Simulation summary

Task: estimate the HSE06 on r2SCAN geometries result for an O atom (bonded to 1 In, 1 Ga and 1 Zn; 2.81 Å from the defect) at interstitial H (charge -1; as a hydroxyl; nearest metals Zn at 2.5 Å, Zn at 2.5 Å, Ga at 2.7 Å, In at 2.9 Å and Ga at 3.0 Å) in InGaZnO<sub>4</sub> in the amorphous state (remark: such values missed their lab check; a learned potential made the glass; it may ionize in a larger cell; metals trap two of the electrons, and in HSE06 such forms are almost never as stable as charge +1).
Answer: electric quadrupole coupling constant C_Q of the O-17 nucleus 4.89 MHz